## cubic scandium trialuminide (Al3Sc) (Pm-3m), Cu3Au-type (L1_2), tensile loading in the [221] direction, zero transverse and shear stresses
RPBE results
remark: the same calculation in r2SCAN missed its lab check
ideal strength in tension (first peak of the true stress vs. strain curve): 10.3 GPa